| formula | system | theory | remark | binding energy (positive if bound) relative to interstitial F 5.4 Å into the amorphous SiO2 (Fermi level at the VBM of 4H-SiC) [eV] | binding energy (positive if bound) relative to interstitial F 5.4 Å into the amorphous SiO2 (Fermi level at mid-gap of 4H-SiC) [eV] | binding energy (positive if bound) relative to interstitial F 5.4 Å into the amorphous SiO2 (Fermi level at the CBM of 4H-SiC) [eV] |
|---|---|---|---|---|---|---|
| V_O+F near the 4H-SiC(11-20)/SiO<sub>2</sub> interface | distance from interface 1 into the amorphous SiO<sub>2</sub>: 0.6 Å | r2SCAN | one site in one model; not checked against measurements | 4.45 | 1.85 | 0.60 |